Calculated properties

Compound; Symmetry; Case; Method; Result
NbO₂I; Pnma, orthorhombic; nanosheet, 1L; rev-vdW-DF2; electron affinity 5.00 eV
W₂Ru₃Ni; P1, triclinic; -; r2SCAN+rVV10; average DOS within approximately ±0.4 eV of the Fermi level 1.006 states/eV per atom
Ag₇Al₃(110) slab; Pmm2, orthorhombic; 7.1 Å thick; HSE06; electron work function 4.43 eV
Ti₂Pt₂In; P4/mbm, tetragonal; -; PBEsol; E_f -0.78 eV per atom